Computed values

DFT-LDA gives ZnPdPtSi2 (space group C2) (remark: doubtful: it includes the strain energy of another functional's geometry) a ΔH_mix relative to ZnPt2Si2 (C2/m) and ZnPd2Si2 (C2/m) of -6.490 meV per atom.